{"compound": "otherwise adsorbate-free Si(001)-2×1 at −3.0% in-plane strain", "system": "reaction SiH3* → SiH2* + H* (decomposition of an adsorbed fragment; the group's H moves to a surface Si atom that is three or more bonds from its site, and its Si atom bonds to a surface Si atom that is two bonds from its site) at the two atoms of one dimer (Si-SiH3 and Si-H), 2.22 nm² surface cell", "method": "r2SCAN+rVV10", "remark": "not checked against measurements", "reaction energy into the product at the optimal site identified [eV]": -0.96}
{"compound": "Zn5 cluster on Ru(0001)", "system": "minimum-energy surface-parallel geometry", "method": "r2SCAN+rVV10", "minimum Zn-Zn interatomic distance in the cluster [Å]": 2.62, "shortest bond length to surface Ru [Å]": 2.55, "total Bader charge of the cluster [e]": 0.69, "net spin magnetisation of the cluster by Hirshfeld partitioning [Bohr magnetons]": 0.0, "cluster adhesion energy referenced to the unrelaxed gas-phase cluster in its supported shape (positive means bound) [eV]": 9.98}